Calculated properties

CuNi<sub>2</sub>PtO<sub>5</sub> [C2/m] by r2SCAN+U → theoretical density 8.02 g/cc, decomposition energy ΔE<sub>d</sub> (compound minus competing phases) 70 meV/atom, DOS at E<sub>F</sub> 0.19 per eV per atom
Ni(BF<sub>4</sub>)F<sub>2</sub> [R-3m] by r2SCAN+U → atomic volume 10.3 Å³ per atom
Be<sub>6</sub>P<sub>3</sub>N [Ia-3] by r2SCAN → calculated band-gap energy 0.94 eV
BaMo<sub>3</sub>O<sub>10</sub> [P2<sub>1</sub>/c] by HSE06 → enthalpy of formation -2.16 eV atom⁻¹
Pt<sub>2</sub>GaSe<sub>5</sub>F [Pmmn] by r2SCAN+rVV10 → calculated band-gap energy 0.58 eV
SrTe [I-43m], (110) surface plane by r2SCAN+rVV10 → specific surface energy 0.48 J/m²
Mo<sub>11</sub>P [P-3m1] by r2SCAN → theoretical density 9.87 g/cc, E<sub>coh</sub> 5.45 eV atom⁻¹, DOS at E<sub>F</sub> 0.57 per eV per atom
KClF<sub>4</sub> [I4/mcm], (100) surface plane by r2SCAN → ionization energy 7.72 eV
ZrRh<sub>4</sub>Ir [P4/mmm] by r2SCAN → theoretical density 13.00 g/cc, decomposition energy ΔE<sub>d</sub> (compound minus competing phases) 26 meV/atom, E<sub>coh</sub> 6.25 eV atom⁻¹, DOS at E<sub>F</sub> 0.74 per eV per atom
As<sub>2</sub>TeSe<sub>2</sub> [R-3m] by r2SCAN+D4 → atomic volume 25.4 Å³ per atom
MnFe<sub>3</sub>Ge<sub>4</sub> [Cm] by r2SCAN → maximum local magnetic moment 2.98 Bohr magnetons, volume magnetization μ<sub>0M</sub> 0.95 T, absolute DOS spin polarization at E<sub>F</sub> 29 %, min(E<sub>non</sub>-FM) − E<sub>FM</sub> 6.5 meV per magnetic atom
manganese tungstate [I4$_1$md, tetragonal] by r2SCAN+U → rigidity modulus 46 GPa, Young modulus 123 GPa
MnCuZnP2 [Pmmn] by r2SCAN+rVV10 → atomic volume 16.4 Å³ per atom
BiCd<sub>2</sub>AuS<sub>4</sub> [Cmmm] by r2SCAN → bulk modulus B<sub>0</sub> 72 GPa
Na<sub>2</sub>Cd<sub>3</sub>S<sub>6</sub> [P-4m2] by HSE06 → calculated band-gap energy 0.98 eV
K<sub>2</sub>Tl<sub>2</sub>Bi [C2/c] by r2SCAN+rVV10 → theoretical density 6.34 g/cc, E<sub>coh</sub> 2.09 eV atom⁻¹
ZnFeAl<sub>2</sub>Te<sub>6</sub> [P2] by r2SCAN+rVV10 → theoretical density 5.43 g/cc, decomposition energy ΔE<sub>d</sub> (compound minus competing phases) 52 meV/atom, E<sub>coh</sub> 3.28 eV atom⁻¹, DOS at E<sub>F</sub> 0.16 per eV per atom
Cr<sub>2</sub>RuSb<sub>6</sub> [Pnnm] by r2SCAN+rVV10 → enthalpy of formation -0.14 eV atom⁻¹
Al<sub>2</sub>MoO<sub>6</sub> [P4<sub>2</sub>/mnm], spin-unpolarized by r2SCAN → theoretical density 4.73 g/cc, E<sub>coh</sub> 6.03 eV atom⁻¹
Mg<sub>8</sub>Fe<sub>2</sub>O<sub>11</sub> [P-3m1] by HSE06 → calculated E<sub>g</sub> (direct) 2.90 eV
Mg<sub>2</sub>VO<sub>3</sub> [C2/m] by r2SCAN+U → bulk modulus B<sub>0</sub> 173 GPa
GdAlO<sub>2</sub> [Pmn2<sub>1</sub>] by r2SCAN (remark: the magnetic order is undecided) → net spin moment 0.17 μB/atom
PtSn3O5 [P2/c] by r2SCAN+rVV10 → theoretical density 8.93 g/cc, decomposition energy ΔE<sub>d</sub> (compound minus competing phases) 64 meV/atom, E<sub>coh</sub> 5.06 eV atom⁻¹, DOS at E<sub>F</sub> 0.07 per eV per atom
Bi<sub>2</sub>Se<sub>3</sub> [C2/m] by G0W0 with spin-orbit coupling → calculated band-gap energy 0.92 eV; vs experiment: Bi2Se3 (phase not stated): band gap = 0.3 eV (approximate value)